With LAK with a full core hole on r2SCAN geometries, we obtain for an O atom (neighbours Ga at 1.88 Å (which has 4 O), Ga at 1.92 Å (3 O), Zn at 1.98 Å (4 O), Zn at 2.19 Å (4 O); 2.12 Å from the defect) at an O vacancy (charge 0; the missing O was bonded to 1 In, 1 Ga and 1 Zn; nearest metals Ga at 1.5 Å, Zn at 1.8 Å, In at 1.8 Å, In at 3.4 Å and Zn at 3.4 Å) in non-crystalline InGaZnO₄ formed by cooling at 3 kelvin per picosecond (spectrum broadened by 1 eV, photon energies calibrated using the experimental ZnO peak) (remark: such values missed their lab check; a learned potential made the glass) an onset of the O K-edge absorption (where the cross-section reaches 0.25 Mb) of 532.19 eV, a centroid of the O K-edge absorption (over 528 to 548 eV) of 538.48 eV, a peak energy of the O K-edge absorption (1st of 2 peaks) of 537.5 eV and a peak energy of the O K-edge absorption (2nd of 2 peaks) of 540.2 eV.